First-principles data

compound  space group  system  theory  E − E(R-3 ordering) [meV/atom]
gallium aluminum oxide (GaAlO3)  R32  R32-type order, 75% pairs of dissimilar atoms  SevenNet-l3i5 (machine-learned potential)  4.774